Computed values

1. the gas-phase dissociative electron attachment e⁻ + GaH(NMe2)2 → GaH(NMe2)⁻ + NMe2: r2SCAN-D4//ωB97X-D3(BJ) (remark: not checked against measurements) thermochemical threshold energy at 0 K 1.67 eV
2. ZnO, Mo interstitial: DD-RSH-CAM (remark: this charge state isn't settled) distance from the Mo atom to its nearest neighbour, O (charge +3) 2.05 Å
3. CH2CHCH* dissociation to CH2CHC* + H* at the (0001) surface of ruthenium: harmonic transition-state theory on r2SCAN+rVV10//rev-vdW-DF2 (remark: the same calculation in rev-vdW-DF2 missed its lab check on barriers) log10 of the forward rate constant in s⁻¹ (200 °C) 11.4, log10 of the forward rate constant in s⁻¹ (300 °C) 11.7, log10 of the forward rate constant in s⁻¹ (400 °C) 12.0, log10 of the backward rate constant in s⁻¹ (300 °C, per site at unit coverages) 7.6
4. gaseous SnH3Et, name: ethyltrihydridotin: ωB97X-D3(BJ) Hirshfeld charge on the Sn atom 0.38 e, Hirshfeld charge on each lone H on the central Sn -0.09 e, Hirshfeld charge on the ethyl ligand -0.10 e
5. AlN(10-10) with NH2 and H coadsorbed one per site on all first-layer Al and N atoms respectively, band of the wag of NH2 bonded to Al (mixed with the torsion of NH2 bonded to Al; 5 modes per cell) at the reacting site before the step N-H* + HfCl4 → N-HfCl3* + HCl, 0.9 nm² cell: r2SCAN+rVV10 (remark: less sure, as it couples to atoms that were held) harmonic wavenumber of the band's lowest mode 601 cm-1, harmonic wavenumber of the band's highest mode 635 cm-1
6. polar o-phase (Pca21) HfO2 (001) film with 6 layers of metal ions and vacuum on both sides, polar axis c, 1×2 cell, with 1 × (OH⁻ added on the positive face and H⁺ added on the negative face) per 52 Å² cell: HSE06 on r2SCAN+rVV10 geometries (remark: not checked against measurements; sensitive to the arrangement of H; the k-mesh can miss a band edge) electron affinity (from the bulk band edge, polarization's positive face) 2.79 eV, electron affinity (from the bulk band edge, polarization's negative face) 1.99 eV
7. W at the Σ11 (113)[1-10] symmetric tilt grain boundary in fcc Cu, one solute atom per 0.85 nm²: PBEsol (remark: the same calculation in r2SCAN missed its lab check) segregation energy from a substitutional site in bulk Cu (negative if bound) (most stable site) -0.21 eV
8. amorphous In-Ga-Zn oxide (In:Ga:Zn = 2:1:3), In atom (neighbours O at 2.08, 2.12, 2.18, 2.21, 2.27 and 2.29 Å; nearest metal Zn at 3.11 Å; 3.53 Å from the defect) at an O vacancy (charge +1; the missing O was bonded to 2 In and 2 Zn; nearest metals Zn at 2.0 Å, In at 2.1 Å, In at 2.4 Å, Zn at 2.8 Å and In at 3.4 Å): r2SCAN (remark: not checked against measurements; a learned potential made the glass; it may ionize in a larger cell; this method's Ga and In couplings were 30 to 70% too small in two measured radicals; the isotropic part lacks core polarization; this form is never the stable one in HSE06) isotropic ¹¹⁵In hyperfine coupling 109 MHz, principal ¹¹⁵In hyperfine value (smallest in size) 109 MHz, principal ¹¹⁵In hyperfine value (middle in size) 109 MHz, principal ¹¹⁵In hyperfine value (largest in size) 110 MHz